Compound & Symmetry & Method & Result \\
\hline
TaCuGe & Pnma, #62 & DFT-r2SCAN & 5d-projected electron count per Ta site in the occupied bands 4.2; occupied Ta 5d band centre relative to E$_F$ -2.91 eV; 3d-projected electron count per Cu site in the occupied bands 9.7; occupied Cu 3d band centre relative to E$_F$ -4.25 eV; 4s-projected electron count per Ge site in the occupied bands 1.3; occupied Ge 4s band centre relative to E$_F$ -10.45 eV \\
LaMg2Zn4 & I4/mmm & DFT-r2SCAN & 5d-projected electron count per La site in the occupied bands 3.2; occupied La 5d band centre relative to E$_F$ -2.48 eV; 4f-projected electron count per La site in the occupied bands 0.2; occupied La 4f band centre relative to E$_F$ -1.55 eV; 3d-projected electron count per Zn site in the occupied bands 10; occupied Zn 3d band centre relative to E$_F$ -7.76 eV \\
Zr$_6$RhSe$_2$ & P$\bar{6}$2m, #189 & DFT-r2SCAN & 4d-projected electron count per Zr site in the occupied bands 3.1; occupied Zr 4d band centre relative to E$_F$ -1.95 eV; 4d-projected electron count per Rh site in the occupied bands 8.2; occupied Rh 4d band centre relative to E$_F$ -3.45 eV; 4p-projected electron count per Se site in the occupied bands 4.4; occupied Se 4p band centre relative to E$_F$ -5.59 eV \\
Pb$_3$Fe$_2$(PO$_4$)$_4$ & P2$_1$/c, #14 & r2SCAN+U & 3p-projected electron count per P site in the occupied bands 1.0; barycentre of the filled part of the P 3p band referenced to the valence band edge E$_v$ -5.07 eV; 2p-projected electron count per O site in the occupied bands 5.1; barycentre of the filled part of the O 2p band referenced to the valence band edge E$_v$ -2.91 eV \\
CrSI & Pmmn, #59 & r2SCAN+rVV10 & 3d-projected electron count per Cr site in the occupied bands 4.7; barycentre of the filled part of the Cr 3d band referenced to the valence band edge E$_v$ -2.34 eV; 3p-projected electron count per S site in the occupied bands 4.7; barycentre of the filled part of the S 3p band referenced to the valence band edge E$_v$ -3.36 eV; 5p-projected electron count per I site in the occupied bands 5.3; barycentre of the filled part of the I 5p band referenced to the valence band edge E$_v$ -2.22 eV \\
Mn$_2$Pd$_8$Zn & C2/m, #12 & DFT-r2SCAN & 3d-projected electron count per Mn site in the occupied bands 5.4; occupied Mn 3d band centre relative to E$_F$ -3.09 eV; 4d-projected electron count per Pd site in the occupied bands 9.4; occupied Pd 4d band centre relative to E$_F$ -2.61 eV; 3d-projected electron count per Zn site in the occupied bands 10; occupied Zn 3d band centre relative to E$_F$ -6.97 eV \\
NaPmS2 & R-3m & DFT-r2SCAN & 5d-projected electron count per Pm site in the occupied bands 1.8; 3p-projected electron count per S site in the occupied bands 4.9; barycentre of the filled part of the S 3p band referenced to the valence band edge E$_v$ -1.34 eV \\
Sc$_4$Rh$_2$CuZn & R$\bar{3}$m, #166 & DFT-r2SCAN & 3d-projected electron count per Sc site in the occupied bands 1.9; occupied Sc 3d band centre relative to E$_F$ -2.14 eV; 4d-projected electron count per Rh site in the occupied bands 8.5; occupied Rh 4d band centre relative to E$_F$ -2.74 eV; 3d-projected electron count per Cu site in the occupied bands 9.7; occupied Cu 3d band centre relative to E$_F$ -3.40 eV \\